First-principles data

At the PBEsol+DMFT level, a neutral O vacancy (site 2 of 4) in Sr3HfNb2O9 [P4/mmm] (30-atom cell) shows a max. long-lived d moment (PM state) of 0.168 Bohr magnetons and a largest unscreened (instantaneous) d-shell local moment of 1.496 Bohr magnetons.

At the HSE06 hybrid DFT level, a Cd5STe4(100) slab [I-4m2] (d_slab = 9.0 Å) shows a surface energy γ of 0.24 J/m².

At the DFT (PBEsol) level, a PuIn(101) slab [P4/mmm] (d_slab = 10.5 Å) shows a workfunction of 3.62 eV.

According to PET-OMat-S (machine-learned potential), a neutral missing niobium atom in Nb2Ni3Si [R-3m] (24 atoms per supercell, pure elements as reference) has a ΔEf of 2.12 eV.